rev-vdW-DF2 run on CHCHCHCHCHCH adsorbed on Cu(111) finished: shortest bond from adsorbate C to surface Cu = 1.97 Å, longest C-C bond length within the adsorbate = 1.46 Å